Within r2SCAN meta-GGA, Cs4SrMg3F12 (cesium strontium magnesium fluoride) (R-3m) is found to have a nearest neighbours (Mg–F) of 1.95 Å, a nearest neighbours (Sr–F) of 2.40 Å and a nearest neighbours (Cs–F) of 3.09 Å.
Within r2SCAN meta-GGA, PtAuTeO6 (C2/c) is found to have a net moment of 0.00 μB per atom.
Within r2SCAN+rVV10, C10H10BrF6N2P (P21/c) is found to have a distance to the next valence band of 0.00 eV.
Within r2SCAN+rVV10 shifted to the HSE06 gap, SnCl2·2H2O (P2_1/c) is found to have a refractive index at long wavelengths of 1.86, an electronic permittivity of 3.46, a refractive index at 589 nm of 1.91, a birefringence at long wavelengths of 0.127, a birefringence at 589 nm of 0.147 and a Abbe number of 23.
Within r2SCAN meta-GGA, AgRhTeO6 (P-31c) is found to have a Neel temperature of 76 K, a mean field temperature of 91 K, a Curie Weiss temperature of -25 K, a magnon bandwidth of 50 meV, a fastest magnon speed of 17 km/s and a slowest magnon speed of 10 km/s.
Within r2SCAN meta-GGA, intermetallic CaIrInSn (Cmc2_1) is found to have a volume of 22.3 Å³ per atom.
Y4Ni3RuSi4 (yttrium nickel ruthenium silicide) (P-4m2) was studied in r2SCAN meta-GGA, where its elastic constant (C11) equals 192 GPa, its elastic constant (C12) equals 61.0 GPa, its elastic constant (C13) equals 79.1 GPa, its elastic constant (C33) equals 114 GPa, its elastic constant (C44) equals 63.5 GPa and its elastic constant (C66) equals 92.6 GPa.
C2H4N2O2 (P2_1/c) was studied in r2SCAN+rVV10, where its energy of formation equals -0.23 eV per atom.
Sc5Sn2Si2 (scandium tin silicide) (Cmce) was studied in r2SCAN meta-GGA, where its electrons per atom (filled shells, Sc 3d) equals 1.9, its band centre from the Fermi level (filled shells, Sc 3d) equals -1.64 eV, its electrons per atom (filled shells, Sn 5s) equals 1.5, its band centre from the Fermi level (filled shells, Sn 5s) equals -7.39 eV, its electrons per atom (filled shells, Sn 5p) equals 3.3 and its band centre from the Fermi level (filled shells, Sn 5p) equals -2.02 eV.
Within r2SCAN+U+rVV10, LiTl2MnCl6 (lithium thallium manganese chloride) (P-3m1) is found to have a sizes of spin moments (with spin-orbit coupling, Mn) of 3.93 μB and a net spin moment (with spin-orbit coupling) of 4.00 μB per formula unit.
AgScSnS3 (silver scandium tin sulfide) (Cmcm) was studied in r2SCAN shifted to the HSE06 gap, where its computed onset above band gap equals 0.45 eV, its onset of direct absorption at 10 per μm equals 2.19 eV, its direct absorption at 589 nm equals 4.1 per μm and its efficiency of an ideal solar cell 0.5 μm thick by direct absorption equals 15.7 %.
intermetallic LaSc3Zn2 (P4/mmm) was studied in r2SCAN meta-GGA, where its nearest neighbours (Sc–Zn) equals 2.89 Å and its nearest neighbours (La–La) equals 3.39 Å.
Within r2SCAN meta-GGA, Ti2CuSb3 (titanium copper antimonide) (P-4m2) is found to have a permittivity at 633 nm (ε1) of 9.1 and a permittivity at 633 nm (ε2) of 18.
Within r2SCAN meta-GGA, Sr2AgSi3 (Fmmm) is found to have an energy of formation of -0.53 eV per atom.
Within HSE06 hybrid DFT, C16H12BrNO5S (P-1) is found to have a computed least direct gap of 3.50 eV and a computed band gap with spin-orbit coupling of 3.50 eV.
Within r2SCAN+rVV10, Y3Sb2As (P-3m1) is found to have a colour CIELAB (L*) of 69, a colour CIELAB (a*) of 0.00, a colour CIELAB (b*) of 1 and a colour CIELAB (C*) of 2.
UHBr2 (P63/mmc) was studied in r2SCAN+rVV10, where its distance to the next valence band of its spin equals 0.00 eV.
Within r2SCAN meta-GGA, intermetallic Ca4Tl3Sn (P4/mmm) is found to have a states at Fermi level with spin-orbit coupling of 0.45 per eV per atom.
SrSnB2S6 (R-3) was studied in r2SCAN shifted to the HSE06 gap, where its refractive index at long wavelengths equals 2.41, its electronic permittivity equals 5.82, its refractive index at 589 nm equals 2.77, its birefringence at long wavelengths equals 0.402, its birefringence at 589 nm equals 0.722 and its onset of direct absorption at 1 per μm equals 2.18 eV.
Within HSE06 hybrid DFT, Ca2AgBiSe4 (calcium silver bismuth selenide) (P2/m) is found to have a computed band gap of 1.55 eV.
Within r2SCAN+rVV10, Ba6Bi3As (barium bismuth arsenide) (P2_1/c) is found to have a mean Bader basin volume (Ba) of 35.3 Å³, a mean Bader basin volume (Bi) of 69.7 Å³ and a mean Bader basin volume (As) of 49.8 Å³.
Within r2SCAN meta-GGA, intermetallic CaAu3Sn3 (P2_1/m) is found to have a mean Bader basin volume (Ca) of 13.8 Å³, a mean Bader basin volume (Au) of 25.5 Å³ and a mean Bader basin volume (Sn) of 25.3 Å³.
Within r2SCAN+rVV10, SrCoSi (strontium cobalt silicide) (P4/nmm) is found to have a quadrupole coupling size (Co) of 28.9 MHz, a highest NQR line (Co) of 6.18 MHz, a field gradient Vzz (Si) of 1.62 ×10²¹ V/m² and a field gradient's asymmetry (Si) of 0.00.
Within r2SCAN meta-GGA, barentsite (Na7Al(CO3)2(HCO3)2F4) is found to have an elastic constant (C45) of -16.8 GPa, an elastic constant (C46) of -1.8 GPa and an elastic constant (C56) of 1.3 GPa.